DFT results

Crystal  Case  Method  Remark  Open-circuit LA velocity along c, vL^D [km s⁻¹]
wurtzite GaN with Zn on 25% of the cation sites and Sn on 25% of the cation sites  stress-free, one quasi-random Ga24Zn12Sn12N48 cell  DFT (r2SCAN)  not checked against measurements; the gap is narrow, which makes responses unsure  7.15
wurtzite GaN co-doped with Zn (8.33% of cation sites) and Hf (8.33% of cation sites)  (0001) film at +2% biaxial strain, one quasi-random Ga40Zn4Hf4N48 cell  DFT (r2SCAN)  not checked against measurements  7.03